Computed values

r2SCAN+rVV10 gives a gain peak (mostly the O-H stretch of weakly hydrogen-bonded OH bonded to Si; the 2nd highest in wavenumber of 3 such) in the infrared difference spectrum (after less before, reacting groups only, field normal to the surface, 20 cm-1 line width) of the step Hf-O-H* + TiCl4 → Hf-O-TiCl3* + HCl (earlier: HfCl4 binds at O-H and loses Cl as HCl, then H2O replaces the grafted group's Cl with OH, releasing HCl (three times)) on α-cristobalite SiO2(101) with 4.9 single silanols per nm² (1.6 nm² cell) (remark: not checked against measurements; the product may have lower forms) a ΔIIR gained per cell (equal-height single line) of 110 km/mol.